K₂Rb₂HClBr₂ (P2/m); DFT-LDA (remark: doubtful: it includes the strain energy of another functional's geometry); ΔE_mix vs. P2/m K₄HClBr₂ and P2/m Rb₄HClBr₂ 11.48 meV atom⁻¹
Rb7KH2Cl2Br4 (Cm); DFT (PBEsol); ΔE_mix vs. P2/m K₄HClBr₂ and P2/m Rb₄HClBr₂ 2.526 meV atom⁻¹